Calculated properties

LDA run on monoclinic (P21/c) Hf0.5Zr0.5O2 with Mg on 3.12% of the cation sites and Ta on 6.25% of the cation sites, stress-free, one quasi-random Zr15Hf14Ta2MgO64 cell finished: mean static k value at fixed strain = 18.9, lowest principal clamped static permittivity ε^S = 15.4, intermediate principal static κ at fixed strain = 19.6, largest principal static dielectric constant at fixed strain = 21.6